hybrid DFT (HSE06) run on hexagonal GdCuO2 (space group No. 194), Sc substitutional on Gd, 1 in 8 finished: calculated largest gap near E_F = 3.713 eV, calculated energy separation between the highest filled and lowest empty states = 3.713 eV, total spin moment per cell = 49 Bohr magnetons, largest on-site spin moment = 6.926 Bohr magnetons
DFT (r2SCAN) run on tetragonal Ca5Mg4Y (space group No. 123), (101) surface plane, 11.4 Å film finished: vacuum work function = 3.04 eV
HSE03 run on hexagonal Au2Cu3In (space group No. 189) finished: density of states within about 0.2 eV of the Fermi energy = 0.290 states/eV per atom
DFT (r2SCAN) run on monoclinic barium calcium tungstate (Ba2CaWO6) (space group No. 12), (010) surface plane, 11.8 Å film finished: mean nearest-neighbour (NN) spacing = 2.118 angstrom, z_max − z_min of the slab's atomic positions = 11.27 angstrom, shortest interatomic distance = 1.813 angstrom